DFT results

According to HSE12, the (11-20) face of Al5PAsSb3 (space group R3m) (4.2 Å thick film) has an ionization potential (IP) of 6.0 eV.

At the r2SCAN level, the Lu_Ir defect (site 1 of 2) in Ir3Fe (space group P4/mmm) (1 of 24 replaced) shows a substitution energy E_sub of -0.5 eV.

At the HSE06 level, the neutral V_Au defect in Au2LaGe2 (space group I4/mmm) (25-atom supercell, elemental reference states) (remark: doubtful: it includes the strain energy of another functional's geometry) shows a ΔEf of 0.7 eV.

According to r²SCAN+D3(BJ)-ATM, the neutral C_i defect in Pd3Pt12Ru (space group P4/mmm) (32-site supercell) has an electronic density of states near the Fermi level (within about 0.4 eV) of 1.376 states/eV per atom.

At the r2SCAN level, the Ag_Sn defect in Sn2Ir (space group Fm-3m) (1 of 16 replaced) shows a unit cell dimension a of 6.356 angstrom, a mean distance between the dopant and its 4 nearest neighbours of 2.840 angstrom and a change in average atomic volume of -0.255 %.

At the PBEsol level, the In_Zn defect in Sn2Zn2PSb3 (space group C2) (1 of 8 replaced) shows a calculated energy gap between occupied and unoccupied states of 0.000 eV.

At the HISS+SOC level, HfTa3Si2 (space group Fmm2) shows a calculated electronic band gap of 0.0 eV.

At the HSE06+D3(BJ) level, a two-dimensional (2D) nanosheet of SnGeSSe3 (space group Cm) (1 layer thick) shows a calculated electronic band gap of 1.0 eV.

According to HSE06, In2Ag2AuPd2 (space group C2/m) (remark: doubtful: it includes the strain energy of another functional's geometry) has a formation energy from the elements of -0.3 eV per atom.

According to HSE06, the Ta_Mo defect (site 3 of 3) in Rh5Mo3 (space group Amm2) (1 of 12 replaced) has an electronic density of states near the Fermi level (within about 0.4 eV) of 0.552 states/eV per atom.

At the LDA level, Al5P2Sb3 (space group R3m) (remark: doubtful: the gap is so narrow that the bands may be inverted) shows an electron effective mass of 0.14 m_e.

According to PET-OMAD-S (machine-learned potential), GaAlIn4As4Sb2 (space group C2/m) has a bulk elastic modulus of 63 GPa.